Computed values

Compound, Space group, Theory, Calculated energy band gap [eV]
K2RaTa2O7, I4/mmm, hybrid DFT (HSE06), 3.4